DFT results

S vacancy plus H close to the interface between amorphous HfO$_{2}$ and a WS$_{2}$ monolayer, 1.5 Å into the monolayer WS2 from interface 1 / HSE06+D3(BJ) (remark: one site in one model; one charge is only metastable; this method missed its lab check) / thermodynamic charge transition level ε(-2/-3) relative to the valence band maximum of monolayer WS$_{2}$ 2.85 eV